Compound; Space group; System; Functional; Result
Na2Ti3O7-type Ti3Li2O7; -; (001) surface; the study of adsorption in HSE06+D4 (starting from r²SCAN's structures); energy of adsorption of OH from the D4-corrected HSE06 hybrid functional 2.01 eV
CdNi2Tb2; Cmmm; (010) surface; the study of adsorption in HSE06+D4 (starting from r²SCAN's structures); "energy of adsorption of OH from the D4-corrected HSE06 hybrid functional -1.91 eV; ΔE_ads of Cl (HSE06-D4) -2.76 eV; HSE06+D4 adsorption energy difference ΔE_Cl* − ΔE_OH* -0.85 eV"